GaN, thin film exposing the (110) face, about 8 Å thick, with In for the outermost Ga; PBEsol+SOC; DOS near E$_{F}$ (about ±0.2 eV) 0.141 states/eV per atom
BaY$_{2}$O$_{2}$(1 0 1) in I4/mmm, 7.7 Å film; v2-sregTM; E$_{vac}$ − E$_{F}$ 2.65 eV
O1-NiO$_{2}$ in P$\bar{3}$m1, zinc dopant on a nickel site, 16.7% Zn; DFT (LDA); net magnetic moment of the simulation cell (spin only) 2 Bohr magnetons; maximum spin magnetic moment on a single atom 0.234 Bohr magnetons
Y$_{3}$MnAl$_{3}$Si$_{2}$ in P$\bar{6}$2m; DFT-PBEsol (remark: not the ground state); arithmetic mean of the Voigt and Reuss shear moduli 74.38 GPa; polycrystalline Young's modulus (Hill) 178.0 GPa; single-crystal elastic constant C11 174.3 GPa; single-crystal elastic constant C12 41.52 GPa; single-crystal elastic constant C13 68.07 GPa; single-crystal elastic constant C33 179.9 GPa